DFT results

Compound; Functional; Effective work function φ_eff [eV]
ZrN/1.8 nm HfO2/0.7 nm SiO2 gate stack (cap plane: 1 Ti, O-plane vacancies: 3, contact-plane vacancies: 4); PBEsol interface line-up with HSE06 oxide band edges; 4.18
HfN on 2.2 nm HfO2 and 0.7 nm SiO2, oxygen plane with 3 C; PBEsol interface line-up with HSE06 oxide band edges; 4.44
TiC metal gate on 1.9 nm HfO2 over 0.7 nm SiO2 (cap plane: 1 Ti, oxygen plane: 3 N, contact plane: 4 Al); PBEsol interface line-up with HSE06 oxide band edges; 4.68
TaC-gated stack (high-k: 1.2 nm HfO2, IL: 0.4 nm SiO2) with 3 C in the O plane; PBEsol interface lineup with HSE06 oxide band edges; 4.60
WC-gated stack (high-k: 1.4 nm HfO2, IL: 0.4 nm SiO2) with 3 N in the O plane; PBEsol interface lineup with HSE06 oxide band edges; 4.33